- sodium lanthanum cerium sulfide Na4LaCe3S8 (space group R-3m): r2SCAN splitting between the top valence band and the next same-spin band 0.00 eV, energy spacing ΔE between the α- and β-spin valence-band tops 0.03 eV
- mercury aluminum fluoride HgAlF5 (space group Immm): HSE06 calculated Eg 4.91 eV